DFT results

crystal, system, theory, remark, result
atomic Sn on single-layer graphene (isolated adatom), prior to any reaction with the substrate, rev-vdW-DF2, the same calculation in r2SCAN+rVV10 missed its lab check; the program warned about an electronic state, binding energy against the free atom (positive if bound) 0.49 eV
polar orthorhombic (Pca21) ZrO2 with B on 12.5% of the cation sites and compensating vacancies on 3.12% of the O sites, "0 GPa, one Zr28B4O62 quasirandom supercell, lowest of the unconstrained ferroelectric switching paths found, 32 formula units", HSE06 on r2SCAN+rVV10 geometries, not checked against measurements; the polar phase is strongly distorted; the saddle is unconfirmed, switching barrier 62.3 meV per formula unit